First-principles data

Calculations on PdTe2 [P63/mmc] with PET-MAD-S 1.6 (machine-learned potential) (remark: doubtful: it includes the strain energy of another functional's geometry) yield an energy relative to the pyrite phase of 126.9 meV per atom.